First-principles data

| crystal | space group | system | method | remark | result |
|---|---|---|---|---|---|
| (11-20) CsEuS$_2$ surface | R-3m, No. 166 | film thickness 4.1 Å | SCAN+rVV10 | - | calculated band gap 0.2 eV |
| HPN$_2$ | P2$_1$2$_1$2$_1$, No. 19 | neutral nitrogen vacancy defect (3-fold site), 32-atom host supercell | HSE | - | calculated widest gap near the Fermi level 2.242 eV; calculated gap between filled and empty levels 2.106 eV; net spin moment of the cell 1 μB; largest spin moment on one atom 0.151 μB |
| Rb4K4Ag4AsP3 | Cm | - | GAM | doubtful: it includes the strain energy of another functional's geometry | energy of mixing from RbKAgP and RbKAgAs in the P21/m structure 1.295 meV/atom |
| CsRbCdHgSb$_2$ | P3m1, No. 156 | neutral rubidium vacancy defect, 24-atom host supercell | r2SCAN+D3(BJ)-ATM | doubtful | net spin moment of the cell 0.217 μB; largest spin moment on one atom 0.025 μB |